First-principles data

sapphire (alumina), (Cl_O + N_O) complex, charge +2, atom: N with 1 Cl at 1.80 Å and 4 Al at 1.98 to 2.23 Å, part of the defect by DFT-r2SCAN => ground-state Bader charge of N -1.36 e
gaseous MnCp(CO)2(NMe3) by ωB97M-V//PBE0-D3(BJ) => ground-state 2S+1 1
gaseous InF3(thf), name: trifluoro(tetrahydrofuran)indium by ωB97M-V without VV10//ωB97X-D3(BJ) => molecular dipole moment 6.89 D
reaction HCl* + O* → OH* + Cl* on Si-terminated C49-TiSi2(021) (axes a < c < b) by harmonic transition-state theory on optB88-vdW//rev-vdW-DF2 (remark: the same calculation in rev-vdW-DF2 missed its lab check on barriers) => lg(k_f/s⁻¹) at 200 °C, site-normalised, unit coverages 11.8, lg(k_f/s⁻¹) at 300 °C, site-normalised, unit coverages 11.8, lg(k_f/s⁻¹) at 400 °C, site-normalised, unit coverages 11.7, log10 of the reverse rate constant in s⁻¹ at 300 °C, per site at unit coverages 3.8